{"formula": "interstitial chlorine in low-density amorphous InGaZnO₄ (4.75 g/cm³)", "case": "charge -1, as a chloride ion, with Cl bonded to In at 2.56 Å, In at 2.74 Å", "xc": "r²SCAN", "remark": "a learned potential made the glass", "highest harmonic wavenumber of the defect's atoms, with the host held [cm-1]": 220, "Bader charge of that Cl [e]": -0.68}
{"formula": "Cl_O in amorphous In-Ga-Zn-O (In:Ga:Zn = 2:3:1)", "case": "charge +1, as a chloride ion, with Cl bonded to Ga at 2.28 Å, In at 2.43 Å", "xc": "r²SCAN", "remark": "a learned potential made the glass", "highest harmonic wavenumber of the defect's atoms, with the host held [cm-1]": 307, "Bader charge of that Cl [e]": -0.62}